* (101̄0) trigonal SiSn surface (space group #164), 3.7 Å film, hydrogen-capped: GGA-PBEsol surface energy relative to the bulk and H2 molecules 0.251 J/m²
* (112̄0) rhombohedral SnGe₃ surface (space group #160), 4.2 Å film, hydrogen-capped: r²SCAN surface energy relative to the bulk and H2 molecules 0.328 J/m²